First-principles data

Mg on Si's site next to P on Si's site in 4H-SiC (P63mc) (4H polytype, charge -1, on the Si site with 4 C at 1.88 to 1.89 Å) was studied in r²SCAN (remark: such values missed their lab check), where its initial-state Si 2p binding-energy shift from the perfect crystal (one atom 3.4 Å from the defect's centre) equals -0.65 eV, its initial-state C 1s binding-energy shift from the perfect crystal (one atom 3.5 Å from the defect's centre) equals -1.66 eV, its initial-state Si 2p binding-energy shift from the perfect crystal (mean over 3 atoms 4.1 Å from the defect's centre, the lower in value of 2 sorts there) equals -0.66 eV, its initial-state Si 2p binding-energy shift from the perfect crystal (mean over 2 atoms 4.1 Å from the defect's centre, the higher in value of 2 sorts there) equals -0.10 eV and its initial-state Si 2p binding-energy shift from the perfect crystal (one atom 4.6 Å from the defect's centre) equals -0.65 eV.
Pt_Si–Na_i in silicon (Si) (charge state +1) was studied in r²SCAN (remark: such values missed their lab check; the ground state's spin is unsure; one k-point can split like atoms by about 0.3 eV; the frozen core may make Si's shifts 10 to 20% too large), where its initial-state Si 2p binding-energy shift from the perfect crystal (one atom 4.0 Å from the defect's centre) equals 0.32 eV, its initial-state Si 2p binding-energy shift from the perfect crystal (one atom 4.1 Å from the defect's centre) equals 0.39 eV and its initial-state Si 2p binding-energy shift from the perfect crystal (mean over 2 atoms 4.8 Å from the defect's centre) equals 0.29 eV.
Within r²SCAN, P_Si–Si_Hf in zircon-type hafnium silicate (charge state -1) (remark: such values missed their lab check; the frozen core may make Si's shifts 10 to 20% too large) is found to have an initial-state Si 2p binding-energy shift from the perfect crystal (one atom 2.0 Å from the defect's centre) of -1.62 eV, an initial-state Si 2p binding-energy shift from the perfect crystal (one atom 2.8 Å from the defect's centre) of -0.77 eV, an initial-state Si 2p binding-energy shift from the perfect crystal (one atom 4.0 Å from the defect's centre) of -0.42 eV and an initial-state Si 2p binding-energy shift from the perfect crystal (one atom 4.4 Å from the defect's centre) of -0.79 eV.
Within r²SCAN, C_O–Li_i in low quartz (silica) (charge state -1) (remark: such values missed their lab check) is found to have an initial-state Si 2p binding-energy shift from the perfect crystal (one atom 3.4 Å from the defect's centre) of -1.73 eV, an initial-state Si 2p binding-energy shift from the perfect crystal (one atom 3.7 Å from the defect's centre) of -1.71 eV, an initial-state Si 2p binding-energy shift from the perfect crystal (one atom 4.0 Å from the defect's centre) of -2.09 eV, an initial-state O 1s binding-energy shift from the perfect crystal (one atom 4.0 Å from the defect's centre) of -1.10 eV, an initial-state O 1s binding-energy shift from the perfect crystal (one atom 4.3 Å from the defect's centre, the lower in value of 2 sorts there) of -1.19 eV and an initial-state O 1s binding-energy shift from the perfect crystal (mean over 2 atoms 4.3 Å from the defect's centre, the higher in value of 2 sorts there) of 0.04 eV.